Calculated properties

Task: estimate the DFT-r2SCAN result for NaY2Mg2AsS4 in C2/m.
Answer: E_f -1.81 eV atom⁻¹

Q: What does r²SCAN+rVV10 give for the (01-13) surface of Sn2SbAs3 in P-3m1?
A: The work function is 4.45 eV.

Q: What does r²SCAN+U give for orthorhombic Al2GaFeMg2O8 in C222_1?
A: The phonon mean free path at 50% cumulative lattice thermal conductivity at 300 K (BTE, r2SCAN+U) is 149.5 nm and the r2SCAN+U BTE 4ph share of heat-carrying phonon scattering at T = 300 K is 1.9 %.

Q: What does DFT-r2SCAN give for orthorhombic Sc4SbS2 in Cmcm?
A: The computed band gap is 0.00 eV.

Task: estimate the a photodiode's simulation (drift-diffusion, with HSE06's gap and AMSET on r²SCAN's bands) result for rock salt barium monoselenide in Fm-3m (wavelength: 355, thickness: 2000, diameter: 80, bias: 5, gap: HSE06, bands: semilocal).
Answer: photodiode 3 dB bandwidth 1.64 GHz, QE at 355 nm 100 %, bandwidth-efficiency product 1.64 GHz and saturation photocurrent per unit area 129.7 A/cm²

Q: What does DFT-r2SCAN give for orthorhombic AlBaLiTe3 in Cmcm?
A: The bulk modulus B_0 is 26 GPa.

Task: estimate the DFT-r2SCAN result for Au2In3 in P-3m1.
Answer: ρ_calc 10.55 g/cm3, formation energy with respect to competing phases 69 meV per atom, cohesive energy E_c 3.04 eV atom⁻¹ and total DOS at the Fermi energy 0.34 per eV per atom

Q: What does DFT-PBEsol give for rhombohedral Al3Ga3Zn in R3?
A: The ρ_calc is 5.13 g/cm3, the formation energy with respect to competing phases is 34 meV per atom and the total DOS at the Fermi energy is 0.35 per eV per atom.